Simulation summary

Formula & Space group & Functional & Remark & Mixing energy relative to Lu$_2$Te$_3$ and Lu$_2$S$_3$ in the P21/m structure [meV per atom] \\
\hline
Lu4Te3S3 & Pm & PBEsol & doubtful: the cell and its end members may not have kept one structure & 27.46 \\